Calculated properties

[HSE06 ΔSCF on r2SCAN geometries] InGaZnO₄ (amorphous, low density, 4.75 g/cm³), Zn atom (neighbours O at 1.89, 1.95, 2.00 and 2.01 Å; nearest metal Zn at 2.97 Å; 3.65 Å from the defect) at an O vacancy (charge +2; the missing O was bonded to 1 In, 1 Ga and 1 Zn; nearest metals Zn at 1.7 Å, In at 2.3 Å, Ga at 2.3 Å, Ga at 3.3 Å and Zn at 3.5 Å) (remark: not checked against measurements; a learned potential made the glass; without the cell's charged background, about 0.2 eV higher per unit of positive charge): core-level Zn 2p binding-energy shift (relative to its element's mean in the defect-free film) = -0.08 eV
[HSE06 ΔSCF on r2SCAN geometries] a-In-Zn-O (cation ratio In:Zn = 1:3), nearest metal to an H on metal at an O vacancy holding one H (charge -1; with two electrons trapped on metals) (remark: not checked against measurements; a learned potential made the glass; without the cell's charged background, about 0.2 eV higher per unit of positive charge; most sites may ionize in a larger cell; some sites include a lasting rearrangement of the glass; most sites are probably less stable than at charge +1): core-level Zn 2p binding-energy shift (relative to its element's mean in the defect-free film, mean over 8 sites where that is Zn) = 0.09 eV, core-level Zn 2p binding-energy shift (relative to its element's mean in the defect-free film, lowest of 8 sites where that is Zn) = -0.30 eV, core-level Zn 2p binding-energy shift (relative to its element's mean in the defect-free film, highest of 8 sites where that is Zn) = 0.62 eV
[r2SCAN ΔSCF on HSE06 geometries] a-Al₂O₃/a-InGa₃Zn₂O₈ stack, Zn atom (bonded to 4 O at 1.89 to 2.19 Å; 2.9 Å from the defect's centre; 0.4 Å into the amorphous InGa3Zn2O8 from the interface) at an O vacancy with added 2 H (charge +4; 1.1 Å into the amorphous Al2O3 from the interface) in a stack (remark: atoms' shifts narrowly missed their lab check; one small model of the interface; includes a wider rearrangement of the stack; atoms move off their sites; the passivant doesn't stay bonded at the defect): core-level Zn 2p binding-energy shift (relative to the same atom without the defect) = 1.35 eV
[LAK ΔSCF on r2SCAN geometries] a-Ga-Zn-O (cation ratio Ga:Zn = 1:5), Zn atom (neighbours O at 1.96, 2.03 and 2.08 Å; H at 1.68 Å; nearest metal Zn at 2.81 Å; 1.68 Å from the defect) at an O vacancy holding two H (charge +2; as one H on metal and a hydroxyl; the missing O was bonded to 4 Zn; nearest metals Zn at 2.1 Å, Zn at 2.2 Å, Zn at 2.3 Å, Zn at 2.8 Å and Zn at 3.7 Å) (remark: not checked against measurements; a learned potential made the glass; without the cell's charged background, about 0.2 eV higher per unit of positive charge): core-level Zn 2p binding-energy shift (relative to its element's mean in the defect-free film) = 0.66 eV
[HSE06 ΔSCF on r2SCAN geometries] a-In-Zn-O (cation ratio In:Zn = 1:5), Zn atom (neighbours O at 1.95, 1.99 and 2.01 Å; H at 1.63 Å; nearest metal Zn at 2.81 Å; 1.63 Å from the defect) at an O vacancy holding one H (charge -1; as H on metal; the missing O was bonded to 4 Zn; nearest metals Zn at 1.8 Å, Zn at 1.9 Å, Zn at 2.2 Å, Zn at 2.8 Å and Zn at 3.4 Å) (remark: not checked against measurements; a learned potential made the glass; it may ionize in a larger cell; metals trap two of the electrons, and in HSE06 such forms are almost never as stable as charge +1; without the cell's charged background, about 0.2 eV higher per unit of positive charge): core-level Zn 2p binding-energy shift (relative to its element's mean in the defect-free film) = -0.13 eV
[HSE06 ΔSCF on r2SCAN geometries] amorphous 1:1:4 indium-gallium-zinc oxide, Zn atom (neighbours O at 1.89, 1.91 and 1.92 Å; nearest metal Zn at 2.85 Å; 2.32 Å from the defect) at an O vacancy (charge +2; the missing O was bonded to 1 In, 1 Ga and 1 Zn; nearest metals In at 2.2 Å, Zn at 2.3 Å, Ga at 2.8 Å, Zn at 3.1 Å and Zn at 3.4 Å) (remark: not checked against measurements; a learned potential made the glass; without the cell's charged background, about 0.2 eV higher per unit of positive charge): core-level Zn 2p binding-energy shift (relative to its element's mean in the defect-free film) = 0.93 eV
[HSE06 ΔSCF on r2SCAN geometries] amorphous In-Ga-Zn oxide (In:Ga:Zn = 2:1:1), Zn atom (neighbours O at 1.95, 2.03 and 2.05 Å; H at 1.65 Å; nearest metal Zn at 2.97 Å; 1.65 Å from the defect) at an O vacancy holding one H (charge +1; as H on metal; the missing O was bonded to 1 In, 1 Ga and 1 Zn; nearest metals Zn at 1.7 Å, In at 2.1 Å, Ga at 2.5 Å, Ga at 3.0 Å and Zn at 3.6 Å) (remark: not checked against measurements; a learned potential made the glass; includes a lasting rearrangement of the glass; without the cell's charged background, about 0.2 eV higher per unit of positive charge): core-level Zn 2p binding-energy shift (relative to its element's mean in the defect-free film) = 0.33 eV
[r2SCAN ΔSCF] amorphous In-Zn oxide (In:Zn = 1:1), Zn atom (neighbours O at 1.85, 1.87 and 1.97 Å; nearest metal Zn at 2.98 Å; 2.33 Å from the defect) at an O vacancy (charge +2; the missing O was bonded to 2 In and 2 Zn; nearest metals Zn at 2.3 Å, In at 2.5 Å, In at 2.7 Å, Zn at 3.1 Å and Zn at 3.2 Å) (remark: not checked against measurements; a learned potential made the glass; without the cell's charged background, about 0.2 eV higher per unit of positive charge): core-level Zn 2p binding-energy shift (relative to its element's mean in the defect-free film) = 0.87 eV